DFT results

| crystal | symmetry | case | theory | remark | energy of the A-step island minus the B-step island's [meV] | energy of the A-step island minus the B-step island's (per atomic spacing of perimeter) [meV] |
|---|---|---|---|---|---|---|
| rhodium metal | Fm-3m | triangular 10-atom Rh islands on the (111) surface, no reconstruction, monatomic height, on regular lattice sites, (6×6) surface cell, bounded by A-type (square microfacet) and B-type (triangular microfacet) steps, respectively | PBEsol | not checked against measurements; includes the corners and the periodic images | 511 | 38.1 |